crystal	symmetry	case	method	remark	result
TiTaC$_{2}$	Imma	-	PBEsol	-	N(E) within ~0.4 eV of E$_{F}$ 0.290 states/eV per atom; energy difference ΔE with respect to the R$\bar{3}$m ordered configuration -3.522 meV per atom
Pt$_{2}$TiCu$_{9}$	P4/mmm	same cell size and shape as Pt$_{2}$NiCu$_{9}$	LDA	-	N(E) within ~0.4 eV of E$_{F}$ 0.601 states/eV per atom
HfNb$_{2}$N$_{3}$	P2/m	under 5 GPa	revTPSS	-	N(E) within ~0.4 eV of E$_{F}$ 0.397 states/eV per atom
AuNi2	I4/mmm	spins ferromagnetic	PBE	-	N(E) within ~0.4 eV of E$_{F}$ 1.270 states/eV per atom; spin polarization near the Fermi level -58.25 %; largest on-site spin moment 0.578 Bohr magnetons
Ti$_{6}$AlSiC$_{4}$	P$\bar{6}$m2	biaxial ε$_{∥}$ = +1%, (0001) plane	PBEsol	-	N(E) within ~0.4 eV of E$_{F}$ 0.303 states/eV per atom; strain energy 2.896 meV per atom; ⟨σ$_{∥}$⟩ (tension positive) 4.033 GPa
ZnMn2S4	Fd-3m	-	PBEsol	-	N(E) within ~0.4 eV of E$_{F}$ 0.566 states/eV per atom; spin polarization near the Fermi level -74.71 %; largest on-site spin moment 1.921 Bohr magnetons
TiSn$_{2}$PtS$_{8}$	P2/m	-2.25% strain along [100], no Poisson relaxation	PBE+D3(BJ)	-	N(E) within ~0.4 eV of E$_{F}$ 0.160 states/eV per atom; strain energy 5.283 meV per atom; uniaxial normal stress (compression negative) -3.424 GPa
SrEu	Cmmm	+4.5% shear deformation between [010] and [001]	r2SCAN	-	N(E) within ~0.4 eV of E$_{F}$ 1.483 states/eV per atom; largest on-site spin moment 7.296 Bohr magnetons
Pt$_{2}$Hg$_{2}$O$_{7}$	Fd$\bar{3}$m	-	PBE	doubtful	N(E) within ~0.4 eV of E$_{F}$ 0.501 states/eV per atom
HfZr5N6	P-6m2	+3.6% biaxial strain in the (10-10) plane	PBEsol	-	N(E) within ~0.4 eV of E$_{F}$ 0.316 states/eV per atom; strain energy 50.09 meV per atom; ⟨σ$_{∥}$⟩ (tension positive) 17.94 GPa
HfV$_{2}$TiSi$_{8}$	Cm	same cell size and shape as HfZr$_{2}$TiSi$_{8}$	r2SCAN+rVV10	-	N(E) within ~0.4 eV of E$_{F}$ 0.484 states/eV per atom
Pb$_{3}$Cu$_{3}$Sb$_{2}$WO$_{14}$	P321	-	PBE	doubtful	N(E) within ~0.4 eV of E$_{F}$ 0.409 states/eV per atom
W$_{2}$Mo$_{2}$BP	P2$_{1}$	uniaxially strained by +1.5% along [100]	optB86b-vdW	-	N(E) within ~0.4 eV of E$_{F}$ 0.561 states/eV per atom
PbSi$_{5}$C$_{5}$Sn	Cm	same cell size and shape as GeSi$_{5}$C$_{5}$Sn	PBEsol	doubtful	N(E) within ~0.4 eV of E$_{F}$ 0.167 states/eV per atom
Al$_{3}$B$_{3}$N$_{4}$As$_{2}$	P3m1	-	LDA	-	N(E) within ~0.4 eV of E$_{F}$ 0.127 states/eV per atom
W$_{2}$CoPtP$_{2}$	Pmn2$_{1}$	(001) plane strained biaxially by -1.5%, remaining dimensions unchanged	revPBE	-	N(E) within ~0.4 eV of E$_{F}$ 0.604 states/eV per atom